First-principles data

crystal & symmetry & system & method & result \\
\hline
InSbSe$_{2}$Te & - & 2D sheet, in the unit cell of BiSbSe$_{2}$Te & GGA-PBEsol & ⟨d$_{NN}$⟩ 2.818 angstrom; vertical distance between the top and bottom atoms 6.693 angstrom; average distance from the In site to its 6 nearest neighbors 2.902 angstrom \\
tetragonal Pb$_{2}$ScNbO$_{6}$ & P4/mmm & in the unit cell of Ca$_{2}$ScNbO$_{6}$ & GGA-PBEsol & ⟨d$_{NN}$⟩ 2.112 angstrom; average distance from the Pb site to its 4 nearest neighbors 2.673 angstrom \\
Sn$_{4}$S$_{2}$SeTe & - & 2D sheet & GGA-PBEsol & ⟨d$_{NN}$⟩ 2.659 angstrom; vertical distance between the top and bottom atoms 2.981 angstrom; a-axis lattice constant 4.192 angstrom; cell parameter along the b axis 8.654 angstrom; average distance from the Sn site to its first coordination shell 2.745 angstrom \\
cubic perovskite LaAlO$_{3}$ & - & applied [001]–[110] shear of +1.12% & GGA-PBE & ⟨d$_{NN}$⟩ 2.062 angstrom; minimum distance from O to its nearest neighbors 1.906 angstrom; d$_{max}$ from O to its first coordination shell 1.906 angstrom \\